Relaxed structures from a DFT study of a free-standing (100) film of 6 cation layers cut from cubic (Fm-3m) HfO2; bare

They can include metastable forms, forms that only their symmetry keeps from distorting, and reference structures, such as a clean host or a free molecule. Many lattices were held, and may come from another functional. Learned potentials proposed many of the starting structures, and made any amorphous part.

A film (12 Hf and 24 O atoms), relaxed in r2SCAN+rVV10:
36
Lattice="5.0398 0 0 0 5.0398 0 0 0 28.5" pbc="T T F"
O 3.403 0.481 6.988
O 0.888 1.521 6.99
Hf 0.016 0.041 7.975
Hf 2.535 1.956 7.99
O 3.818 3.488 8.843
O 1.287 3.547 8.858
O 1.395 1.026 9.437
O 3.924 0.969 9.422
Hf 0.08 2.466 10.299
Hf 2.611 4.575 10.303
O 3.286 2.884 11.265
O 0.794 4.121 11.326
O 3.214 0.367 12.037
O 0.696 1.639 12.082
Hf 2.505 2.148 13.005
Hf 0.074 4.925 13.051
O 3.856 3.557 13.99
O 3.79 1.101 14.218
O 1.305 3.487 14.252
O 1.314 0.927 14.461
Hf 4.964 2.281 15.417
Hf 2.751 4.728 15.419
O 4.454 0.374 16.411
O 3.247 2.913 16.382
O 0.742 2.419 17.265
O 1.923 4.924 17.259
Hf 0.288 0.571 18.23
Hf 2.379 3.094 18.243
O 3.839 1.859 19.083
O 3.872 4.377 19.087
O 1.418 1.759 19.681
O 1.258 4.276 19.679
Hf 2.906 0.464 20.529
Hf 4.808 2.983 20.529
O 4.396 1.312 21.51
O 3.319 3.833 21.512
